PBEsol ΔSCF on r2SCAN+rVV10 geometries run on α-Al2O3 (0001) (hydroxylated, bridging OH: 15.3 nm⁻²), C atom (bonded to 3 C; 3.8 Å above the adsorbate-free surface's top heavy atom) of intact adsorbed Mg(EtCp)2, θ = 0.73 nm⁻² (remark: not checked against measurements; partly dissociated, with a bond stretched by over 18%) finished: core-level C 1s binding-energy shift (relative to C bonded to 3 C and Mg in gaseous Mg(EtCp)2) = -3.07 eV
HSE06 ΔSCF on r2SCAN+rVV10 geometries run on amorphous HfO2 with 6.7 F atoms/nm², C atom (bonded to 3 H and C; C-C 1.53 Å) of intact adsorbed Ru(EtCp)2, θ = 0.84 nm⁻² (remark: not checked against measurements; one small patch, and a learned potential made the glass; the surface is metastable, as it has a lower form) finished: core-level C 1s binding-energy shift (relative to C bonded to 3 H and C in gaseous Ru(EtCp)2) = 0.04 eV
PBEsol ΔSCF on r2SCAN+rVV10 geometries run on α-cristobalite SiO2(101) with 4.9 single silanols per nm², C atom (in a molecule with no bond to the surface; bonded to N and 3 C) of intact adsorbed tBuNH2, coverage 0.61 per nm² (remark: not checked against measurements) finished: core-level C 1s binding-energy shift (relative to C bonded to N and 3 C in gaseous tBuNH2) = 0.12 eV
r2SCAN ΔSCF on r2SCAN+rVV10 geometries run on beta-Si3N4 (0001) (clean surface), C atom (bonded to 3 H and N; C-N 1.49 Å; one of 7 alike) of intact adsorbed Sn(NMe2)4, θ = 0.67 nm⁻² (remark: not checked against measurements; the surface is metastable, as it has a lower form) finished: XPS chemical shift of C 1s relative to carbon bonded to 3 H and N in gaseous tetrakis(dimethylamino)tin = 0.56 eV, initial-state shift ΔE_init(C 1s) relative to C bonded to 3 H and N in a free Sn(NMe2)4 molecule = 1.75 eV, final-state (screening) part of the C 1s shift relative to C bonded to 3 H and N in gaseous Sn(NMe2)4 = -1.19 eV